Simulation summary

Task: estimate the r2SCAN+rVV10 result for Cs2Hg3I8·H2O [Cm].
Answer: mean atoms-in-molecules (AIM) basin volume for Cs 40.6 Å3, mean atoms-in-molecules (AIM) basin volume for Hg 27.8 Å3, mean atoms-in-molecules (AIM) basin volume for O 21.2 Å3, mean atoms-in-molecules (AIM) basin volume for H 2.9 Å3 and mean atoms-in-molecules (AIM) basin volume for I 49.0 Å3

Task: estimate the r2SCAN+rVV10 result for GaSbTe3 [P21/m].
Answer: mean atoms-in-molecules (AIM) basin volume for Ga 18.4 Å3, mean atoms-in-molecules (AIM) basin volume for Sb 26.1 Å3 and mean atoms-in-molecules (AIM) basin volume for Te 40.6 Å3

Task: estimate the r2SCAN meta-GGA result for GaMnCuSe3 [Cm].
Answer: mean atoms-in-molecules (AIM) basin volume for Cu 15.3 Å3, mean atoms-in-molecules (AIM) basin volume for Mn 15.3 Å3, mean atoms-in-molecules (AIM) basin volume for Ga 14.9 Å3 and mean atoms-in-molecules (AIM) basin volume for Se 30.5 Å3

Q: What does r2SCAN meta-GGA give for V2Ni4Pt3 [P-1]?
A: The mean atoms-in-molecules (AIM) basin volume for V is 9.1 Å3, the mean atoms-in-molecules (AIM) basin volume for Ni is 11.0 Å3 and the mean atoms-in-molecules (AIM) basin volume for Pt is 17.2 Å3.

Q: What does r2SCAN meta-GGA give for AuPt2Mg8 [C2/m]?
A: The mean atoms-in-molecules (AIM) basin volume for Mg is 7.2 Å3, the mean atoms-in-molecules (AIM) basin volume for Pt is 50.3 Å3 and the mean atoms-in-molecules (AIM) basin volume for Au is 49.7 Å3.

Q: What does r2SCAN meta-GGA give for Ga2AuPdLa [P4/nmm]?
A: The mean atoms-in-molecules (AIM) basin volume for La is 22.2 Å3, the mean atoms-in-molecules (AIM) basin volume for Pd is 21.3 Å3, the mean atoms-in-molecules (AIM) basin volume for Au is 26.2 Å3 and the mean atoms-in-molecules (AIM) basin volume for Ga is 15.7 Å3.

Task: estimate the r2SCAN+rVV10 result for Ga2La2Te [R-3m].
Answer: mean atoms-in-molecules (AIM) basin volume for La 24.1 Å3, mean atoms-in-molecules (AIM) basin volume for Ga 24.7 Å3 and mean atoms-in-molecules (AIM) basin volume for Te 40.9 Å3

Q: What does r2SCAN+U give for MoBiO4 [Pnc2]?
A: The mean atoms-in-molecules (AIM) basin volume for Bi is 16.8 Å3, the mean atoms-in-molecules (AIM) basin volume for Mo is 10.3 Å3 and the mean atoms-in-molecules (AIM) basin volume for O is 12.9 Å3.

Task: estimate the r2SCAN meta-GGA result for Hf5B6 [Cmmm].
Answer: mean atoms-in-molecules (AIM) basin volume for Hf 13.4 Å3 and mean atoms-in-molecules (AIM) basin volume for B 11.0 Å3

Q: What does r2SCAN meta-GGA give for Mg4La2Ca3 [P-3m1]?
A: The mean atoms-in-molecules (AIM) basin volume for Ca is 18.9 Å3, the mean atoms-in-molecules (AIM) basin volume for La is 38.7 Å3 and the mean atoms-in-molecules (AIM) basin volume for Mg is 40.3 Å3.

Task: estimate the r2SCAN+U result for K2VF5·H2O [C2/c].
Answer: mean atoms-in-molecules (AIM) basin volume for K 19.4 Å3, mean atoms-in-molecules (AIM) basin volume for V 7.8 Å3, mean atoms-in-molecules (AIM) basin volume for O 17.8 Å3, mean atoms-in-molecules (AIM) basin volume for H 1.5 Å3 and mean atoms-in-molecules (AIM) basin volume for F 16.2 Å3

Task: estimate the r2SCAN meta-GGA result for InFe2La [Pmma].
Answer: mean atoms-in-molecules (AIM) basin volume for La 23.8 Å3, mean atoms-in-molecules (AIM) basin volume for Fe 15.4 Å3 and mean atoms-in-molecules (AIM) basin volume for In 28.4 Å3

Task: estimate the r2SCAN meta-GGA result for Cu2Pd3Y3 [Cmcm].
Answer: mean atoms-in-molecules (AIM) basin volume for Y 15.9 Å3, mean atoms-in-molecules (AIM) basin volume for Pd 24.8 Å3 and mean atoms-in-molecules (AIM) basin volume for Cu 17.3 Å3

Task: estimate the r2SCAN meta-GGA result for CsBiCr2O8 [C2/m].
Answer: mean atoms-in-molecules (AIM) basin volume for Cs 37.1 Å3, mean atoms-in-molecules (AIM) basin volume for Bi 17.4 Å3, mean atoms-in-molecules (AIM) basin volume for Cr 7.4 Å3 and mean atoms-in-molecules (AIM) basin volume for O 18.2 Å3

Task: estimate the r2SCAN meta-GGA result for tribarium silicate [I4/mcm].
Answer: mean atoms-in-molecules (AIM) basin volume for Ba 23.1 Å3, mean atoms-in-molecules (AIM) basin volume for Si 2.8 Å3 and mean atoms-in-molecules (AIM) basin volume for O 15.6 Å3

Task: estimate the r2SCAN meta-GGA result for UAl2O6 [C2/m].
Answer: mean atoms-in-molecules (AIM) basin volume for Al 3.2 Å3, mean atoms-in-molecules (AIM) basin volume for U 13.8 Å3 and mean atoms-in-molecules (AIM) basin volume for O 12.7 Å3

Q: What does r2SCAN+rVV10 give for RbRuH2Cl8 [P-1]?
A: The mean atoms-in-molecules (AIM) basin volume for Rb is 27.3 Å3, the mean atoms-in-molecules (AIM) basin volume for Ru is 11.8 Å3, the mean atoms-in-molecules (AIM) basin volume for H is 3.4 Å3 and the mean atoms-in-molecules (AIM) basin volume for Cl is 28.8 Å3.

Q: What does r2SCAN meta-GGA give for BaCs2P4O12 [I-4]?
A: The mean atoms-in-molecules (AIM) basin volume for Cs is 34.6 Å3, the mean atoms-in-molecules (AIM) basin volume for Ba is 24.1 Å3, the mean atoms-in-molecules (AIM) basin volume for P is 3.0 Å3 and the mean atoms-in-molecules (AIM) basin volume for O is 17.4 Å3.

Q: What does r2SCAN+rVV10 give for In3AsTe3 [Cm]?
A: The mean atoms-in-molecules (AIM) basin volume for In is 24.3 Å3, the mean atoms-in-molecules (AIM) basin volume for As is 33.0 Å3 and the mean atoms-in-molecules (AIM) basin volume for Te is 42.9 Å3.

Task: estimate the r2SCAN+rVV10 result for Bi4Ca3Ba2 [P21/c].
Answer: mean atoms-in-molecules (AIM) basin volume for Ba 31.3 Å3, mean atoms-in-molecules (AIM) basin volume for Ca 16.1 Å3 and mean atoms-in-molecules (AIM) basin volume for Bi 52.4 Å3

Task: estimate the r2SCAN meta-GGA result for GaSrSiH [P3m1].
Answer: mean atoms-in-molecules (AIM) basin volume for Sr 18.9 Å3, mean atoms-in-molecules (AIM) basin volume for Ga 18.4 Å3, mean atoms-in-molecules (AIM) basin volume for Si 28.9 Å3 and mean atoms-in-molecules (AIM) basin volume for H 8.7 Å3

Q: What does r2SCAN meta-GGA give for HfZrZn2Ga [Amm2]?
A: The mean atoms-in-molecules (AIM) basin volume for Hf is 16.3 Å3, the mean atoms-in-molecules (AIM) basin volume for Zr is 16.1 Å3, the mean atoms-in-molecules (AIM) basin volume for Zn is 16.7 Å3 and the mean atoms-in-molecules (AIM) basin volume for Ga is 20.7 Å3.

Q: What does r2SCAN meta-GGA give for SrCe2Se2F4 [I4/mmm]?
A: The mean atoms-in-molecules (AIM) basin volume for Sr is 15.9 Å3, the mean atoms-in-molecules (AIM) basin volume for Ce is 18.9 Å3, the mean atoms-in-molecules (AIM) basin volume for Se is 29.2 Å3 and the mean atoms-in-molecules (AIM) basin volume for F is 14.0 Å3.

Q: What does r2SCAN+U give for NH4NaMnP2O7·3H2O [Cc]?
A: The mean atoms-in-molecules (AIM) basin volume for Na is 8.2 Å3, the mean atoms-in-molecules (AIM) basin volume for Mn is 10.2 Å3, the mean atoms-in-molecules (AIM) basin volume for P is 2.9 Å3, the mean atoms-in-molecules (AIM) basin volume for O is 16.1 Å3, the mean atoms-in-molecules (AIM) basin volume for N is 15.3 Å3 and the mean atoms-in-molecules (AIM) basin volume for H is 2.1 Å3.

Task: estimate the r2SCAN meta-GGA result for La4AmN5 [I4].
Answer: mean atoms-in-molecules (AIM) basin volume for La 20.0 Å3, mean atoms-in-molecules (AIM) basin volume for Am 19.4 Å3 and mean atoms-in-molecules (AIM) basin volume for N 16.5 Å3

Task: estimate the r2SCAN meta-GGA result for ScInO3 [P63/mmc].
Answer: mean atoms-in-molecules (AIM) basin volume for Sc 8.9 Å3, mean atoms-in-molecules (AIM) basin volume for In 12.2 Å3 and mean atoms-in-molecules (AIM) basin volume for O 14.3 Å3

Task: estimate the r2SCAN meta-GGA result for V7Fe [I4/mmm].
Answer: mean atoms-in-molecules (AIM) basin volume for V 12.4 Å3 and mean atoms-in-molecules (AIM) basin volume for Fe 15.9 Å3

Q: What does r2SCAN+rVV10 give for NaAcSiSe4 [P21/m]?
A: The mean atoms-in-molecules (AIM) basin volume for Na is 10.8 Å3, the mean atoms-in-molecules (AIM) basin volume for Ac is 25.2 Å3, the mean atoms-in-molecules (AIM) basin volume for Si is 7.9 Å3 and the mean atoms-in-molecules (AIM) basin volume for Se is 37.4 Å3.

Q: What does r2SCAN meta-GGA give for Nb3FeS6 [P6322]?
A: The mean atoms-in-molecules (AIM) basin volume for Fe is 10.4 Å3, the mean atoms-in-molecules (AIM) basin volume for Nb is 13.1 Å3 and the mean atoms-in-molecules (AIM) basin volume for S is 21.5 Å3.

Q: What does r2SCAN+U give for Ca2V(HPO4)2(PO4)·H2O [C2/c]?
A: The mean atoms-in-molecules (AIM) basin volume for Ca is 11.9 Å3, the mean atoms-in-molecules (AIM) basin volume for V is 8.0 Å3, the mean atoms-in-molecules (AIM) basin volume for H is 1.9 Å3, the mean atoms-in-molecules (AIM) basin volume for P is 2.8 Å3 and the mean atoms-in-molecules (AIM) basin volume for O is 15.1 Å3.

Q: What does r2SCAN meta-GGA give for YLiGe2O6 [C2/c]?
A: The mean atoms-in-molecules (AIM) basin volume for Li is 3.4 Å3, the mean atoms-in-molecules (AIM) basin volume for Y is 12.6 Å3, the mean atoms-in-molecules (AIM) basin volume for Ge is 7.8 Å3 and the mean atoms-in-molecules (AIM) basin volume for O is 16.3 Å3.

Task: estimate the r2SCAN meta-GGA result for SrCu4Sb2 [P42/mnm].
Answer: mean atoms-in-molecules (AIM) basin volume for Sr 18.3 Å3, mean atoms-in-molecules (AIM) basin volume for Cu 14.6 Å3 and mean atoms-in-molecules (AIM) basin volume for Sb 28.4 Å3